[r²SCAN+rVV10] AgIn3As2Te2 in P-4m2: reflectance at 450 nm = 34 %, reflectance at 550 nm = 37 %, reflectance at 633 nm = 35 %, reflectance at 650 nm = 35 %
[r²SCAN+rVV10] SnGe4Te5 in Immm, No. 71: N(EF) including spin-orbit coupling = 0.005 per eV per atom
[r²SCAN] erbium rhodium antimonide Er4Rh7Sb6 in Im-3m, No. 229, recoil-free γ-ray resonance absorption by antimony-121: isomer shift (IS) at the Sb site relative to InSb = 1.68 mm/s, quadrupolar coupling constant at the Sb nucleus = -3.87 mm/s, antimony electric field gradient (Vzz) = 8.84 ×10²¹ V/m², asymmetry parameter of the electric field gradient at Sb = 0.00
[r²SCAN] calcium magnesium iridium silicide Ca2MgIr3Si4 in P-4m2, No. 115: average Bader volume per Ca atom = 12.8 Å³, average Bader volume per Mg atom = 5.5 Å³, average Bader volume per Ir atom = 27.3 Å³, average Bader volume per Si atom = 15.3 Å³